Simulation summary

When the reaction SiMe3(NHSiMe3) → hmds* + H* (by N-H scission, opening one of the surface's Si-O bonds; SiMe3(NHSiMe3) = hexamethyldisilazane) on amorphous SiO2 surface with an OH density of 4.1 nm⁻² (1.45 nm² cell) is calculated with rev-vdW-DF2//r2SCAN+rVV10 (remark: r2SCAN+rVV10 missed its lab check on barriers; one patch of a glass that a learned potential made; the adsorbed and transition states count from slightly different forms of the surface; the slab has a lower form), the E_a from the adsorbed state is 1.20 eV.

We ran HSE06-D3(BJ)//r2SCAN+rVV10 on the reaction H* + H* → H2(g) (recombinative desorption) at the two atoms of one dimer (Si-H and Si-H) on otherwise clean Si(001)-2×1, calculated in a cell of four dimers (1.18 nm² cell) (remark: r2SCAN+rVV10 missed its lab check on barriers) and found that its activation barrier is 2.44 eV and its E_b,rev referenced to the adsorbed products is 0.49 eV.